{"formula": "wurtzite Al0.75Sc0.25N with Hf on 4.17% of the cation sites and C on 4.17% of the anion sites", "case": "stress-free, one quasi-random Al34Sc12Hf2C2N46 cell", "xc": "r2SCAN+rVV10", "average Bader charge per Hf atom [e]": 2.23}